Computed values

amorphous InGaZnO$_4$ generated with a cooling rate of 3 K/ps, O atom (bonded to 1 In and 4 Zn at 1.96 to 2.40 Å), no defects, quench #5 / LAK on r²SCAN geometries (remark: such values missed their lab check; a learned potential made the glass) / oxygen-17 quadrupolar coupling C_Q: -2.02 MHz